Calculated properties

monoclinic β-Ga2O3 (C2/m) with 8.33% of the Ga atoms replaced by Sb (3.2×10²¹ cm⁻³), periodic array of neutral dopants, site beside 6 O, at the undoped r2SCAN lattice, site symmetry m, no spin-orbit coupling / HSE06 on r2SCAN geometries (remark: not checked against measurements) / ratio of doped to pristine conduction band velocity where E_F would lie with one electron per dopant, corrected for the array's zone folding: 0.83 / fraction of spectral weight remaining in the unfolded conduction band at the one-electron-per-dopant filling level: 66 % / Sb-projected weight of the conduction band at the E_F expected for one electron per dopant: 11 % / host CB weight on the substitution site before doping (at E_F for one electron per dopant): 4.1 %
c-indium sesquioxide, complex of a C substitutional on O and a C substitutional on O (CO–CO), charge +2, C2 symmetry, local vibrational mode: the only one, mainly a stretch of C-C / r2SCAN (remark: its lab check passed, but had no case like this) / mode frequency (harmonic): 1871 cm-1 / harmonic LVM frequency ω of the doubly ¹³C-labeled defect (both ¹²C replaced): 1797 cm-1
N on O's site in amorphous In-Zn oxide (In:Zn = 1:5), at an O site originally bonded to Zn at 1.96 Å, Zn at 1.99 Å, Zn at 2.01 Å, Zn at 2.09 Å / HSE06 (remark: a learned potential made the glass; not checked against measurements, and a related check on crystals missed; a single hole may be bound too weakly; one site in one model) / (0/1+) level's depth below the conduction band minimum: 0.36 eV / (1−/0) level's depth below the conduction band minimum: 0.71 eV / (0/1+) level relative to the valence band maximum: 1.77 eV / (1−/0) level relative to the valence band maximum: 1.41 eV
monoclinic zirconium oxide in P21/c, no. 14, complex of a Cl substitutional on O and a Ge substitutional on Zr (ClO–GeZr), charge +1, on the O site with 3 Zr at 2.05 to 2.16 Å, atom: O with 1 Ge at 1.83 Å and 3 Zr at 2.13 to 2.30 Å, 1.8 Å from the defect / PBEsol ΔSCF on r2SCAN geometries (remark: such values missed their lab check) / O 1s XPS chemical shift vs. the equivalent site in the defect-free crystal: 0.92 eV / O 1s core-level binding energy shift relative to the average over O sites in the perfect crystal: 1.14 eV
gaseous Ta(iPr)F4, name: tetrafluoro(isopropyl)tantalum / binary-encounter-Bethe (BEB) theory on Hartree-Fock orbitals with an ωB97M-V threshold (remark: not checked against measurements; Hartree-Fock's electronic state may differ from DFT's) / total electron impact ionisation cross-section at 100 eV: 14.2 Å² / total electron impact ionisation cross-section at 200 eV: 12.4 Å² / total electron impact ionisation cross-section at 500 eV: 7.88 Å² / total electron impact ionisation cross-section at 1000 eV: 4.94 Å²
amorphous InGaZnO4 with a low mass density of 4.75 g cm⁻³, O atom (bonded to 1 In, 1 Ga and 2 Zn; 3.39 Å from the defect) at an O vacancy holding two H (charge 0; as two H on metals; the missing O was bonded to 1 Ga and 2 Zn; nearest metals Ga at 1.8 Å, Zn at 2.0 Å, Zn at 2.8 Å, In at 2.9 Å and Ga at 3.7 Å) / HSE06 on r2SCAN geometries (remark: such values missed their lab check; a learned potential made the glass) / ¹⁷O quadrupole coupling C_Q (eQV_zz/h): 2.93 MHz
5-layer stack of WSe2 in AbA BcB CaC BcB CaC stacking, sites lettered from the bottom, anions in capitals / LDA (remark: not checked against measurements) / atom-averaged electrostatic potential of layer 2 minus that of layer 1 (counting from the bottom): -52.3 mV / atom-averaged electrostatic potential of layer 3 minus that of layer 2 (counting from the bottom): -63.2 mV / atom-averaged electrostatic potential of layer 4 minus that of layer 3 (counting from the bottom): 60.9 mV / atom-averaged electrostatic potential of layer 5 minus that of layer 4 (counting from the bottom): -76.1 mV
zinc-blende aluminium arsenide, Cu interstitial (Cu_{i}) / DD-RSH-CAM / nearest-neighbor Cu-As distance (charge state +1): 2.48 angstrom
elemental ruthenium in P63/mmc, no. 194, under a constant hydrostatic pressure of 4 GPa, in shear on (0001) along [1-100], other stresses relaxed, stress and strain counted from the hydrostatic state / PBEsol / true stress in shear at 17.5% strain: 10.5 GPa
reaction Al(Me-amd)* → Al* + Me-amd* on Al-terminated θ-CuAl2(001) precovered with 8.2 N per nm², 1.46 nm² cell, Me-amd: N,N'-dimethylacetamidinate / r2SCAN+rVV10//rev-vdW-DF2 (remark: the same calculation in rev-vdW-DF2 missed its lab check on clean surfaces' barriers; the surface itself rearranges; the layer rearranges into a higher form than its reference, and a lower one may exist; an adsorbed atom has sunk below the surface; the saddle has no imaginary mode on a rigid slab; the search may have missed a lower arrangement of the layer; may include a further rebuilding of the surface; the barrier may be too low, as DFT didn't follow the whole path; DFT didn't follow the whole path) / E_a of the reverse step, with the products adsorbed apart as the reference: 1.58 eV
fluorinated w-ZnO(10-10) (11.9 F/nm²), reaction Zn(THF)2* + 2 F* → Zn vacancy + ZnF2(THF)2(g) at a top Zn atom (originally bonded to 4 F and 1 O), 1.34 nm² cell / r2SCAN+rVV10 (remark: not checked against measurements; the surface is metastable, as it has a lower form) / energy to desorb the etch product: 3.37 eV
gas-phase electron-impact dissociative ionization e + Re(OH)3 → Re(OH)2⁺ + OH + 2e / ωB97M-V//ωB97X-D3(BJ) (remark: not checked against measurements; includes a large, rough spin-orbit shift; a ground state's spin is unsure) / thermodynamic threshold (T = 0 K): 11.61 eV
the gas-phase reaction Al(N(CH3)2)(CH3)2 → AlH(CH3)2 + CH3NCH2 / transition-state theory on ωB97M(2)//PBE0-D3(BJ) with Lindemann falloff (remark: the same calculation in ωB97M-V missed its lab check on main-group rates; the saddle lies below the separated products) / log10 k (s⁻¹) at 300 °C in 100 Pa N2: -2.2
orthorhombic (oIII, Pca2_1) Hf0.75Zr0.25O2 with 4.69% of its oxygen sites left vacant without charge compensation, stress-free, one quasi-random Hf24Zr8O61 cell / HSE06 (remark: not checked against measurements) / ε_r^S (static, mean): 22.3 / mean high-frequency relative permittivity: 5.09 / ε_a at fixed strain (static, long axis): 19.3 / low-frequency dielectric constant along [010], clamped cell: 23.8 / static dielectric tensor component ε_33 at fixed strain, with 3 along the polar axis c: 23.8
F-43m phase of GaAs with Mg-for-Ga substitution at 6.25% of the Ga positions (doping level 1.4×10²¹ cm⁻³), periodic array of neutral dopants, at the undoped r2SCAN lattice / r2SCAN / mean linear eigenstrain of the cell: 0.311 % / fractional lattice constant change divided by dopant number density: 2.27 Å³
β-Si3N4(0001) with 6.0 F and 6.0 NH per nm², etch step (*N)2SiF2 + HF(g) → (*N)SiF3 + *NH (HF breaking the Si-N back bond; once the site has reacted with 1 HF; the site also has a dative bond to *NH2), 1.50 nm² cell / r2SCAN+rVV10 (remark: a lower adsorbed state, with the proton already passed, may exist) / zero-point energy correction to the barrier relative to the adsorbed reactant: -0.07 eV / ΔZPE for reactant adsorption: 0.08 eV